First-principles data

| formula | symmetry | system | functional | remark | result |
|---|---|---|---|---|---|
| δ-MoN | P63mc | Vac(Mo)^{0} (site 1 of 2), nitrogen-rich, 32 atoms/cell | DFT-PBE | doubtful: it includes the strain energy of another functional's geometry | ΔE_f -0.30 eV |
| Al2 In1 N5 Sc2 | R3m | - | DFT-PBE | - | lattice parameter a 3.113 angstrom; c-axis length 37.92 angstrom |
| Br1 Cl3 Li4(010) surface | C2/m | thickness t = 5.5 Å | DFT-PBEsol | - | electron affinity (EA) 1.80 eV |
| Ga1 In1 Te5(100) surface | I-4 | thickness t = 7.9 Å | HSE06@PBE | - | calculated min. direct gap 1.884 eV |
| MnP-type CoP(100) surface | - | thickness t = 5.0 Å | vdW-DF2 | - | electronic DOS in a window of about ±0.2 eV centered on the Fermi energy 0.932 states/eV per atom |
| Janus PtSSe | P3m1 | nanosheet, N = 5 layers | r2SCAN+rVV10 | doubtful | electronic DOS in a window of about ±0.2 eV centered on the Fermi energy 0.139 states/eV per atom |
| 211 MAX phase V2AlC | - | - | MACE-MPA-0 (machine-learned potential) | - | average volume per atom 12.1 Å^3/atom |
| Al1 As1(110) surface | - | thickness t = 14.1 Å | DFT-PBE | doubtful: it includes the strain energy of another functional's geometry | γ_surf 0.76 J m-2 |
| diaspore (HAlO2) | Pnma | (110)-oriented surface, thickness t = 6.9 Å | DFT-PBEsol | - | valence band maximum below the vacuum level 5.97 eV |
| B1 ScN(110) surface | - | thickness t = 11.1 Å | DFT-PBEsol | - | electronic DOS in a window of about ±0.2 eV centered on the Fermi energy 0.075 states/eV per atom |
| As2 In4 P1 Sb1 | Pmm2 | P(Sb)^{0}, 32-site supercell, all Δμ = 0 relative to the elemental phases | WC | doubtful: it includes the strain energy of another functional's geometry | ΔE_f -0.04 eV |
| Cr2 F8 Li1 Na1 | Immm | Co(Cr), sublattice concentration 1/6 | WC | doubtful: it includes the strain energy of another functional's geometry | substitution energy E_sub 3.36 eV |
| Al10 Nb1 W1 | P312 | Cd(Al) (site 1 of 5), 10% Cd substitution | DFT (r2SCAN) | - | lattice parameter a 5.036 angstrom; c-axis length 8.828 angstrom; average distance from the dopant site to its 12 nearest neighbors 2.876 angstrom; ΔV_atom/V_atom 4.257 % |
| HfWO4 | Pmmm | (010) surface, 3.4 Å film | DFT-PBEsol | - | workfunction 4.64 eV |
| Ge1 O16 Si6 Sn1 | C2/m | - | DFT-PBEsol | - | electron band mass 0.40 m_0 |
| Co1 N3 Th2(100) surface | Immm | thickness t = 3.5 Å | DFT (r2SCAN) | doubtful | workfunction 2.80 eV |